Computed values

- MgGa2 (I4/mmm): WC average DOS within approximately ±0.2 eV of the Fermi level 0.375 states/eV per atom